Simulation summary

According to DFT (PBEsol), HgGeF6 (space group No. 148) has an elastic constant C33 of 49.78 GPa, an elastic constant C44 of 20.01 GPa, a Poisson's ratio (Hill average) of 0.268, a longitudinal speed of sound in a polycrystal of 2.547 km/s, a transverse speed of sound in a polycrystal of 1.435 km/s and an elastic Debye temperature of 198.1 K.
At the DFT (PBEsol) level, ordered K0.75Rb0.25TlS (space group No. 156) shows an elastic constant C33 of 26.98 GPa, an elastic constant C44 of 9.29 GPa, a highest zone-centre vibration of the computed cell of 223.0 cm⁻¹, an energy of mixing from RbTlS and KTlS in the P3m1 structure of 0.484 meV/atom, a Poisson's ratio (Hill average) of 0.294 and a longitudinal speed of sound in a polycrystal of 2.392 km/s.
According to DFT (PBEsol), Ti3IrPdIn3 intermetallic (space group No. 174) has an elastic constant C33 of 200.5 GPa, an elastic constant C44 of 70.31 GPa, a Poisson's ratio (Hill average) of 0.296, a longitudinal speed of sound in a polycrystal of 4.834 km/s, a transverse speed of sound in a polycrystal of 2.602 km/s and an elastic Debye temperature of 333.0 K.
At the DFT (PBEsol) level, MgCoNi2C (space group P4/mmm) shows an elastic constant C33 of 435.0 GPa, an elastic constant C44 of 82.31 GPa, a Drude plasma energy (mean over directions) of 3.190 eV, a Drude plasma energy (in the basal plane) of 2.870 eV, a Drude plasma energy (along c) of 3.749 eV and a resistivity times mean free path, ρλ (mean over directions) of 12.84 10⁻¹⁶ Ω m².
At the HSE06 hybrid DFT level, Ti4Ir (space group I4/m) shows an elastic constant C33 of 269.6 GPa, an elastic constant C44 of 93.02 GPa, a Poisson's ratio (Hill average) of 0.281, a longitudinal speed of sound in a polycrystal of 5.743 km/s, a transverse speed of sound in a polycrystal of 3.170 km/s and an elastic Debye temperature of 417.9 K.
At the HSE06 hybrid DFT level, Mg2TaAlB8 (magnesium tantalum aluminum boride) (space group No. 191) shows an elastic constant C33 of 398.0 GPa, an elastic constant C44 of 76.12 GPa, a Poisson's ratio (Hill average) of 0.184, a longitudinal speed of sound in a polycrystal of 8.823 km/s, a transverse speed of sound in a polycrystal of 5.489 km/s and an elastic Debye temperature of 862.6 K.
According to DFT (PBEsol), Ti2TaIr intermetallic (space group No. 131) has an elastic constant C33 of 377.4 GPa, an elastic constant C44 of 58.98 GPa, a Poisson's ratio (Hill average) of 0.353, a longitudinal speed of sound in a polycrystal of 4.927 km/s, a transverse speed of sound in a polycrystal of 2.350 km/s and an elastic Debye temperature of 314.0 K.
According to DFT (PBEsol), ZrTi2N3 (space group P-6m2) has an elastic constant C33 of 605.3 GPa, an elastic constant C44 of 93.25 GPa, a Poisson's ratio (Hill average) of 0.276, a longitudinal speed of sound in a polycrystal of 8.704 km/s, a transverse speed of sound in a polycrystal of 4.841 km/s and an elastic Debye temperature of 741.7 K.
According to DFT (PBEsol), AgSbF6 (space group R-3) has an elastic constant C33 of 13.93 GPa, an elastic constant C44 of 8.82 GPa, a Poisson's ratio (Hill average) of 0.140, a longitudinal speed of sound in a polycrystal of 1.590 km/s, a transverse speed of sound in a polycrystal of 1.028 km/s and an elastic Debye temperature of 128.9 K.
At the DFT (PBEsol) level, CsF3 (cesium trifluoride) (space group No. 166) shows an elastic constant C33 of 63.50 GPa, an elastic constant C44 of 4.55 GPa, a Poisson's ratio (Hill average) of 0.323, a longitudinal speed of sound in a polycrystal of 2.798 km/s, a transverse speed of sound in a polycrystal of 1.430 km/s and an elastic Debye temperature of 179.4 K.
According to DFT (PBEsol), Hf2Ta3VC6 (hafnium tantalum vanadium carbide) (space group No. 156) has an elastic constant C33 of 544.0 GPa, an elastic constant C44 of 244.1 GPa, a Poisson's ratio (Hill average) of 0.212, a longitudinal speed of sound in a polycrystal of 6.785 km/s, a transverse speed of sound in a polycrystal of 4.102 km/s and an elastic Debye temperature of 607.4 K.
According to r²SCAN+rVV10, Hf2WS3Te3 (space group No. 156) has an elastic constant C33 of 40.87 GPa, an elastic constant C44 of 13.20 GPa and a Poisson's ratio (Hill average) of 0.218.
At the DFT (PBEsol) level, LaAuAl intermetallic (space group No. 189) shows an elastic constant C33 of 145.9 GPa, an elastic constant C44 of 49.51 GPa, a Poisson's ratio (Hill average) of 0.316, a longitudinal speed of sound in a polycrystal of 3.794 km/s, a transverse speed of sound in a polycrystal of 1.968 km/s and an elastic Debye temperature of 232.2 K.
At the HSE06 hybrid DFT level, CaSc2Rh3 intermetallic (space group No. 123) shows an elastic constant C33 of 191.6 GPa, an elastic constant C44 of 45.62 GPa, a Poisson's ratio (Hill average) of 0.291, a longitudinal speed of sound in a polycrystal of 5.172 km/s, a transverse speed of sound in a polycrystal of 2.807 km/s and an elastic Debye temperature of 358.8 K.
At the DFT (PBEsol) level, TaTi2Al4 intermetallic (space group No. 139) shows an elastic constant C33 of 202.9 GPa, an elastic constant C44 of 80.30 GPa, a Poisson's ratio (Hill average) of 0.247, a longitudinal speed of sound in a polycrystal of 6.423 km/s, a transverse speed of sound in a polycrystal of 3.724 km/s and an elastic Debye temperature of 488.4 K.
At the DFT (PBEsol) level, NaLiGeF6 (space group No. 149) shows an elastic constant C33 of 43.34 GPa, an elastic constant C44 of 16.88 GPa, a Poisson's ratio (Hill average) of 0.266, a longitudinal speed of sound in a polycrystal of 4.241 km/s, a transverse speed of sound in a polycrystal of 2.395 km/s and an elastic Debye temperature of 344.6 K.
At the HSE06+D3(BJ) level, TiPtS3Te (space group No. 156) shows an elastic constant C33 of 49.90 GPa, an elastic constant C44 of 24.54 GPa and a Poisson's ratio (Hill average) of 0.240.
According to DFT (PBEsol), ordered CdCuSi0.5Ge0.5 (space group No. 187) has an elastic constant C33 of 93.10 GPa, an elastic constant C44 of 6.78 GPa and a Poisson's ratio (Hill average) of 0.400.
According to DFT (PBEsol), ScIn2N3 (scandium indium nitride) (space group No. 156) has an elastic constant C33 of 231.3 GPa, an elastic constant C44 of 38.70 GPa, a Poisson's ratio (Hill average) of 0.345, a longitudinal speed of sound in a polycrystal of 5.915 km/s, a transverse speed of sound in a polycrystal of 2.878 km/s and an elastic Debye temperature of 390.0 K.
At the HSE06 hybrid DFT level, LaZn2P2 (lanthanum zinc phosphide) (space group No. 139) shows an elastic constant C33 of 144.8 GPa, an elastic constant C44 of 29.77 GPa, a Poisson's ratio (Hill average) of 0.272, a longitudinal speed of sound in a polycrystal of 4.901 km/s, a transverse speed of sound in a polycrystal of 2.742 km/s and an elastic Debye temperature of 341.5 K.
According to DFT (PBEsol), KMgSb (potassium magnesium antimonide) (space group No. 129) has an elastic constant C33 of 37.00 GPa, an elastic constant C44 of 11.42 GPa, a Poisson's ratio (Hill average) of 0.241, a longitudinal speed of sound in a polycrystal of 3.695 km/s, a transverse speed of sound in a polycrystal of 2.158 km/s and an elastic Debye temperature of 226.0 K.
At the DFT (PBEsol) level, BaLa (space group P-3m1) shows an elastic constant C33 of 33.51 GPa, an elastic constant C44 of 5.25 GPa, a Drude plasma energy (mean over directions) of 2.981 eV, a Drude plasma energy (in the basal plane) of 2.959 eV, a Drude plasma energy (along c) of 3.026 eV and a resistivity times mean free path, ρλ (mean over directions) of 15.26 10⁻¹⁶ Ω m².
According to DFT (PBEsol), SrTlB2O6 (space group No. 148) has an elastic constant C33 of 95.50 GPa, an elastic constant C44 of 34.77 GPa, a Poisson's ratio (Hill average) of 0.353, a longitudinal speed of sound in a polycrystal of 4.954 km/s, a transverse speed of sound in a polycrystal of 2.364 km/s and an elastic Debye temperature of 337.1 K.
According to DFT-LDA, CdSbSe3 (space group No. 148) has an elastic constant C33 of 32.16 GPa, an elastic constant C44 of 7.58 GPa and a Poisson's ratio (Hill average) of 0.302.
At the DFT-LDA level, BaSbAsO6 (space group P312) shows an elastic constant C33 of 134.7 GPa, an elastic constant C44 of 42.37 GPa, a Poisson's ratio (Hill average) of 0.308, a longitudinal speed of sound in a polycrystal of 5.652 km/s, a transverse speed of sound in a polycrystal of 2.980 km/s and an elastic Debye temperature of 409.7 K.
According to DFT (PBEsol), ordered Mg0.2Cd0.8O (space group No. 82) has an elastic constant C33 of 121.9 GPa, an elastic constant C44 of 35.18 GPa, a Poisson's ratio (Hill average) of 0.409, a longitudinal speed of sound in a polycrystal of 4.724 km/s, a transverse speed of sound in a polycrystal of 1.850 km/s and an elastic Debye temperature of 252.3 K.
According to DFT (PBEsol), Cs3Li3As2 (space group R-3m) has an elastic constant C33 of 24.94 GPa, an elastic constant C44 of 8.23 GPa, a Poisson's ratio (Hill average) of 0.342, a longitudinal speed of sound in a polycrystal of 2.516 km/s, a transverse speed of sound in a polycrystal of 1.234 km/s and an elastic Debye temperature of 128.9 K.
According to DFT (PBEsol), Y3PdNiCuAl3 (space group No. 174) has an elastic constant C33 of 119.1 GPa, an elastic constant C44 of 55.50 GPa, a Poisson's ratio (Hill average) of 0.345, a longitudinal speed of sound in a polycrystal of 4.974 km/s, a transverse speed of sound in a polycrystal of 2.422 km/s and an elastic Debye temperature of 306.1 K.
At the DFT (PBEsol) level, Ta5Mo (space group P-3m1) shows an elastic constant C33 of 301.0 GPa, an elastic constant C44 of 76.97 GPa, a Poisson's ratio (Hill average) of 0.354, a longitudinal speed of sound in a polycrystal of 4.395 km/s, a transverse speed of sound in a polycrystal of 2.090 km/s and an elastic Debye temperature of 271.1 K.
According to HSE06 hybrid DFT, Zr2IrNi3 intermetallic (space group No. 166) has an elastic constant C33 of 274.6 GPa, an elastic constant C44 of 91.51 GPa, a Poisson's ratio (Hill average) of 0.315, a longitudinal speed of sound in a polycrystal of 5.449 km/s, a transverse speed of sound in a polycrystal of 2.833 km/s and an elastic Debye temperature of 387.5 K.
According to DFT (PBEsol), Mg4GaSn intermetallic (space group No. 123) has an elastic constant C33 of 76.54 GPa, an elastic constant C44 of 30.73 GPa, a Drude plasma energy (mean over directions) of 4.507 eV, a Drude plasma energy (in the basal plane) of 4.562 eV, a Drude plasma energy (along c) of 4.394 eV and a resistivity times mean free path, ρλ (mean over directions) of 18.06 10⁻¹⁶ Ω m².
According to DFT (PBEsol), LiLu2AuO2Te2 (space group P-4m2) has an elastic constant C33 of 110.2 GPa, an elastic constant C44 of 27.14 GPa, a Poisson's ratio (Hill average) of 0.298, a longitudinal speed of sound in a polycrystal of 3.658 km/s, a transverse speed of sound in a polycrystal of 1.962 km/s and an elastic Debye temperature of 246.4 K.